First-principles data

| Compound | Case | Method | Remark | EFS − EIS [eV] |
|---|---|---|---|---|
| regular indium-oxygen bond near the interface of amorphous HfO2 on amorphous InGaZn4O7 | 0.7 Å into the amorphous InGaZn4O7 from interface 2, total charge 0, reaction: among the atoms of In-O + H2O, a step that breaks Zn-O, O-Hf, Hf-O, Hf-O and O-H and forms In-O, Zn-O, Hf-O and O-H | HISS | one path at one site in one model; not checked against measurements | 0.19 |
| a regular In-O bond near the interface of amorphous SiO2 on amorphous InGaZnO4 (model 2) | 0.4 Å into the amorphous SiO2 from interface 1, total charge 0, reaction: among the atoms of In-O + HCl, a step that breaks In-O, In-O and In-O and forms In-O, In-O, In-Cl and Zn-O | r2SCAN | one path at one site in one model; an end point may not be fully relaxed; may include a change elsewhere in the stack; not checked against measurements | 0.03 |